Q: What does ωB97X-D3(BJ) give for gaseous TaI3⁺ (doublet, cation of: tantalum triiodide)?
A: The Hirshfeld charge of the tantalum atom is 0.49 e, the net charge on each I atom from Hirshfeld population analysis is 0.17 e, the Hirshfeld spin population on the Ta atom is 1.02 and the Hirshfeld spin population ρ_spin of each I is -0.01.

Task: estimate the ωB97X-D3(BJ) result for gaseous TaCl4(NEt2) (name: tetrachloro(diethylamido)tantalum).
Answer: Hirshfeld charge of the tantalum atom 0.63 e, lowest net atomic charge on Cl from Hirshfeld population analysis -0.19 e, most positive chlorine Hirshfeld atomic charge -0.17 e and q_Hirshfeld(NEt2) 0.09 e

Task: estimate the ωB97X-D3(BJ) result for gaseous TaI5⁻ (doublet, anion of: tantalum pentaiodide).
Answer: Hirshfeld charge of the tantalum atom 0.23 e, lowest net atomic charge on I from Hirshfeld population analysis -0.31 e, most positive iodine Hirshfeld atomic charge -0.18 e, Hirshfeld spin population on the Ta atom 0.79, lowest spin population on an individual iodine atom from Hirshfeld analysis 0.00 and maximum Hirshfeld atomic spin population for I 0.07

Task: estimate the ωB97X-D3(BJ) result for gaseous TaOCl2 (name: dichlorooxotantalum).
Answer: Hirshfeld charge of the tantalum atom 0.68 e, Hirshfeld charge of the oxygen atom -0.37 e, net charge on each Cl atom from Hirshfeld population analysis -0.15 e, Hirshfeld spin population on the Ta atom 0.98, Hirshfeld spin population on the O atom -0.01 and Hirshfeld spin population ρ_spin of each Cl 0.01

Q: What does ωB97X-D3(BJ) give for gaseous TaEt⁻ (quartet, anion of: ethyltantalum)?
A: The Hirshfeld charge of the tantalum atom is -0.57 e, the charge on the ethyl moiety from Hirshfeld population analysis is -0.43 e, the Hirshfeld spin population on the Ta atom is 2.90 and the Hirshfeld-integrated spin density on the ethyl moiety is 0.10.

Q: What does ωB97X-D3(BJ) give for gaseous TaClBr3 (name: tribromochlorotantalum)?
A: The Hirshfeld charge of the tantalum atom is 0.46 e, the Hirshfeld charge of the chlorine atom is -0.13 e, the net charge on each Br atom from Hirshfeld population analysis is -0.11 e, the Hirshfeld spin population on the Ta atom is 0.77, the Hirshfeld spin population on the Cl atom is 0.05 and the Hirshfeld spin population ρ_spin of each Br is 0.06.

Q: What does ωB97X-D3(BJ) give for gaseous Ta(NtBu)(NEtMe) (name: (tert-butylimido)(ethylmethylamido)tantalum)?
A: The Hirshfeld charge of the tantalum atom is 0.28 e, the sum of Hirshfeld atomic charges over the N-t-Bu ligand is -0.25 e and the q_Hirshfeld(NEtMe) is -0.03 e.

Task: estimate the ωB97X-D3(BJ) result for gaseous Ta(NtBu)(NH2)3⁺ (doublet, cation of: triamido(tert-butylimido)tantalum).
Answer: Hirshfeld charge of the tantalum atom 0.88 e, sum of Hirshfeld atomic charges over the N-t-Bu ligand 0.12 e, least positive Hirshfeld partial charge on an amido (NH2) ligand 0.00 e, most positive Hirshfeld fragment charge of an amido ligand 0.01 e, Hirshfeld spin population on the Ta atom 0.04 and spin population on the N-t-Bu fragment from Hirshfeld analysis 0.84

Task: estimate the ωB97X-D3(BJ) result for gaseous Ta(SiMe3)F4⁺ (doublet, rearranged, cation of: tetrafluoro(trimethylsilyl)tantalum).
Answer: Hirshfeld charge of the tantalum atom 1.03 e, lowest net atomic charge on F from Hirshfeld population analysis -0.17 e, most positive fluorine Hirshfeld atomic charge -0.10 e, Hirshfeld spin population on the Ta atom 0.90, lowest spin population on an individual fluorine atom from Hirshfeld analysis 0.01 and maximum Hirshfeld atomic spin population for F 0.03

Task: estimate the ωB97X-D3(BJ) result for gaseous TaMe3⁺ (doublet, cation of: trimethyltantalum).
Answer: Hirshfeld charge of the tantalum atom 0.91 e, q_Hirshfeld per Me ligand 0.03 e, Hirshfeld spin population on the Ta atom 0.95 and Hirshfeld spin population per CH3 ligand 0.02

Task: estimate the ωB97X-D3(BJ) result for gaseous TaCl3(NMe2) (name: trichloro(dimethylamido)tantalum).
Answer: Hirshfeld charge of the tantalum atom 0.54 e, lowest net atomic charge on Cl from Hirshfeld population analysis -0.19 e, most positive chlorine Hirshfeld atomic charge -0.18 e, Hirshfeld charge on the NMe2 ligand 0.02 e, Hirshfeld spin population on the Ta atom 0.80 and lowest spin population on an individual chlorine atom from Hirshfeld analysis 0.05

Task: estimate the ωB97X-D3(BJ) result for gaseous TaF4(NH2) (name: amidotetrafluorotantalum).
Answer: Hirshfeld charge of the tantalum atom 0.95 e, lowest net atomic charge on F from Hirshfeld population analysis -0.23 e, most positive fluorine Hirshfeld atomic charge -0.22 e and amido ligand charge (Hirshfeld) -0.05 e